single N-for-O substitution in amorphous-phase InGaZnO4, at an O site originally bonded to Ga at 1.93 Å, Zn at 1.95 Å, Ga at 1.97 Å by r2SCAN (remark: a learned potential made the glass; not checked against measurements, and a related check on crystals missed; the RPA puts such levels lower in energy; one site in one model; includes a lasting rearrangement of the glass) => transition level below conduction band (+1/-1) 0.45 eV